Calculated properties

| compound | symmetry | case | method | remark | result |
|---|---|---|---|---|---|
| GaN (wurtzite), Si content 12.5% of cation sites, compensating cation vacancies 4.17% of cation sites | - | zero pressure, single Ga40Si6N48 SQS realization, lowest switching path found with all atoms free to move independently, 48 f.u. | HSE06 on r²SCAN+rVV10 geometries | - | theoretical band gap (at the transition state) 2.6 eV |
| InGaZnO4 (amorphous, low density, 5.24 g/cm³) | - | O atom (bonded to 2 In and 1 Ga; 3.60 Å from the defect) at an O vacancy holding one H (charge +1; as H on metal; the missing O was bonded to 2 In and 2 Zn; nearest metals In at 2.2 Å, Zn at 2.3 Å, Zn at 3.2 Å, In at 3.3 Å and Ga at 3.5 Å) | r²SCAN | such values missed their lab check; a learned potential made the glass; includes a lasting rearrangement of the glass | ¹⁷O NMR quadrupolar coupling parameter C_Q 4.24 MHz; quadrupolar asymmetry parameter η_Q 0.45 |
| tetragonal Hf0.5Zr0.5O2 (P42/nmc) | - | epitaxially strained to the (011) plane of the polar phase at -3% biaxial strain, in its own lowest-energy orientation, single Hf16Zr16O64 SQS | r²SCAN+rVV10 | the tetragonal cell is distorted, and is tetragonal only on average | V per cation 34.84 Å³; average in-plane stress (positive = tensile, negative = compressive) 0.6 GPa |
| Si0.5Ge0.5(100)-2×1 with one H per dimer atom, post-adsorption of 1.6 HCl/nm² | - | 1.23 nm² slab cell | RPBE//r²SCAN+rVV10 | a rebuilt layer, which a real surface needn't reach; one random arrangement of the alloy; r2SCAN+rVV10 missed its lab check on level shifts | ΔE_vac vs. the unmodified surface (referenced to the potential deep in the slab) 0.33 eV |
| a single Mo adatom on Au(100) | - | - | r²SCAN+rVV10 | functionals disagree on its spin | shortest distance to an Au atom at the transition state of the lowest-barrier hop 2.64 Å; height above the topmost atom of the clean surface at the saddle point of the lowest-barrier hop 2.02 Å; atoms-in-molecules (AIM) charge at the saddle point of the minimum-barrier hop 0.66 e; magnitude of the Hirshfeld atomic spin population N↑ − N↓ of the adatom at the easiest hop's saddle point 4.33 μB |
| two-dimensional CuInP2S6 monolayer of the CuInP2S6 type | - | nonpolar phase at the polar phase's lattice constants, under -4% biaxial strain | r²SCAN+rVV10 | not checked against measurements | energy relative to the polar phase 86.85 meV per 10-atom cell |
| HCl on the fluorinated (001) surface of monoclinic HfO2 carrying 7.6 bridging F atoms per nm² | - | coverage 0.95 per nm², reacted: split into Cl (on Hf) and H (on O), 1 Cl-H bond opened | r²SCAN+rVV10 | not checked against measurements; one of several forms of this termination; the surface is metastable, as it has a lower form | adsorption energy of the reacted state relative to the gas-phase molecule (negative if exothermic) -1.43 eV |
| Ga/Gd co-substituted wurtzite AlN with cation-site fractions of 8.33% Ga and 8.33% Gd | - | stress-free, Al40Ga4Gd4N48 SQS supercell, one configuration, monodomain | LDA | the same calculation in r2SCAN+rVV10 missed its lab check | piezo coefficient d33 7.1 pm/V; piezo coefficient d31 -3.0 pm/V; piezo coefficient d15 -4.4 pm/V; d33,f of a substrate-clamped film along the c axis 4.94 pm/V |
| zinc blende Al0.75Sc0.25N with compensating vacancies on 4.17% of the cation sites and compensating vacancies on 4.17% of the N sites | - | stress-free, one quasi-random Al34Sc12N46 cell | HSE06 on r²SCAN+rVV10 geometries | this method missed its lab check | theoretical band gap (counting any defect levels) 1.9 eV |
| Cu | Fm-3m | He migration by the interstitial mechanism, under 1 bar of He, as if the solution stayed dilute and no compound formed | r²SCAN + harmonic transition-state theory | not checked against measurements; rough, as the barrier is comparable to kT | log₁₀ of the permeability Φ (atoms m⁻¹ s⁻¹) at 100 °C -41.1; log₁₀ of the permeability Φ (atoms m⁻¹ s⁻¹) at 400 °C -15.4; log₁₀ of the permeability Φ (atoms m⁻¹ s⁻¹) at 800 °C -3.4 |
| gaseous Rh(Me-amd)(C2H4)2 | - | name: (N,N'-dimethylacetamidinato)bis(ethylene)rhodium | ωB97M-V without VV10//ωB97X-D3(BJ) | - | μ_tot 2.36 D |
| a free-standing (001) film of 4 cation layers cut from monoclinic (P21/c) ZrO2 | - | with 2 H2O taken up on each face per 27 Å² cell | one-shot HSE06 on r²SCAN+rVV10 orbitals and geometries | not checked against measurements; sensitive to the arrangement of H; the k-mesh can miss a band edge | bulk-referenced electron affinity (average of the two surfaces) 1.81 eV |
| intermediate of the gas-phase ligand exchange MoCp(CO)2(NO) + AlCl3 → MoCl(CO)2(NO) + AlCpCl2 | - | singlet state, old and new bonds both present | r²SCAN-D4//ωB97X-D3(BJ) | not checked against measurements | H(298 K) − ΣH(free reactants, 298 K) -27.1 kJ mol⁻¹ |
| amorphous HfO2 on amorphous SiO2 (model 2) | - | O atom (bonded to 2 Si at 1.60 to 1.61 Å with an angle of 137°; 6.2 Å into the amorphous SiO2 from the interface) in a stack | r²SCAN ΔSCF on HSE06 geometries | atoms' shifts narrowly missed their lab check; one small model of the interface; includes this model's interface dipole | O 1s chemical shift from the average binding energy in the bulk-like region of the amorphous HfO2 1.92 eV |
| fivefold site of GaF3(01-12) | - | ligand transfer F* + HCl → Cl* + HF, which hands Cl to a top Ga atom (originally bonded to 5 F), 2.01 nm² slab cell | r²SCAN+rVV10 | this method missed its lab check on barriers; a higher saddle may lie on the way; no saddle was found; the ligand ends on another atom | barrier height measured from the initial state of the reaction path 1.00 eV |
| wz-AlN with Y on 16.7% of all cation sites, added plane by plane to adjacent (0001) layers | - | no applied stress, Al40Y8N48 supercell, polarization reversed uniformly by way of the layered hexagonal phase | r²SCAN+rVV10 | not checked against measurements | polarisation switching barrier 238.6 meV per formula unit; energy difference between the reversed and initial states at fixed dopant positions -0.1 meV per formula unit |